With HSE06, we obtain for the S<sub>P</sub> defect in triclinic BaIr<sub>8</sub>P<sub>4</sub> [P-1] (1-in-8 replacement) a substitution energy of 1.36 eV.

Calculations on Na substituting for Li in LiUO3 [R3c] (1 in 8) with r2SCAN (remark: doubtful: it includes the strain energy of another functional's geometry) yield a substitution energy of 0.63 eV.

Calculations on the Pd<sub>Pt</sub> defect (4-fold site) in orthorhombic La<sub>2</sub>CoPt<sub>3</sub>Ge<sub>4</sub> [C222] (1-in-9 replacement) with PBEsol yield a substitution energy of 0.26 eV.

With HSE06, we obtain for the Te<sub>Mg</sub> defect in karrooite (magnesium dititanate) (1-in-6 replacement) (remark: doubtful: it includes the strain energy of another functional's geometry) a substitution energy of 8.67 eV.

Calculations on the Si<sub>N</sub> defect in monoclinic Ga<sub>4</sub>NP<sub>2</sub>As [Cm] (1-in-4 replacement) with PBEsol+D3(BJ) (remark: doubtful: it includes the strain energy of another functional's geometry) yield a substitution energy of 1.28 eV.

Calculations on Cu substituting for Si in hexagonal WSi2 [P6222] (1 in 18) with LDA (remark: doubtful: it includes the strain energy of another functional's geometry) yield a substitution energy of 0.10 eV.

With OFR2, we obtain for the Cd<sub>Al</sub> defect (site 3 of 3) in tetragonal NbIr<sub>4</sub>Al<sub>5</sub> [P4/mmm] (1-in-20 replacement) (remark: doubtful: it includes the strain energy of another functional's geometry) a substitution energy of 2.65 eV.

With HSE06, we obtain for the Ge<sub>N</sub> defect (6-fold site) in wurtsalt ZnZrN<sub>2</sub> (1-in-18 replacement) a substitution energy of 4.27 eV.

With r2SCAN+D3(BJ), we obtain for Al substituting for Zn (site 2 of 2) in CdZn2S3 [P63mc] (1 in 16) a substitution energy of 1.05 eV.

With PBEsol, we obtain for the Ba<sub>Sr</sub> defect (4-fold site) in orthorhombic Sr<sub>5</sub>Ag<sub>3</sub> [Fmmm] (1-in-20 replacement) a substitution energy of 0.14 eV.

Calculations on the Ge<sub>In</sub> defect in rhombohedral Cu<sub>17</sub>In<sub>2</sub> [R-3m] (1-in-4 replacement) with r2SCAN yield a substitution energy of 1.17 eV.

With r2SCAN+SOC, we obtain for the Ir<sub>Pt</sub> defect (6-fold site) in cubic Y<sub>6</sub>Pt<sub>13</sub>Ga<sub>4</sub> [Im-3m] (1-in-26 replacement) (remark: doubtful: it includes the strain energy of another functional's geometry) a substitution energy of 0.75 eV.

Calculations on the La<sub>Y</sub> defect (site 3 of 3) in monoclinic Y<sub>5</sub>ScN<sub>6</sub> [C2/m] (1-in-15 replacement) with OFR2 (remark: doubtful: it includes the strain energy of another functional's geometry) yield a substitution energy of 1.45 eV.

Calculations on the P<sub>O</sub> defect in cubic dilithium oxide [Fm-3m] (1-in-16 replacement) with PBEsol yield a substitution energy of 7.34 eV.

Calculations on the H<sub>O</sub> defect (site 1 of 4) in orthorhombic dimagnesium silicate [Cmc2<sub>1</sub>] (1-in-24 replacement) with LDA (remark: doubtful: it includes the strain energy of another functional's geometry) yield a substitution energy of 7.51 eV.

With r2SCAN+D4, we obtain for the S<sub>O</sub> defect in tetragonal Na<sub>2</sub>TlPO<sub>4</sub> [I-42m] (1-in-16 replacement) (remark: doubtful: it includes the strain energy of another functional's geometry) a substitution energy of 2.63 eV.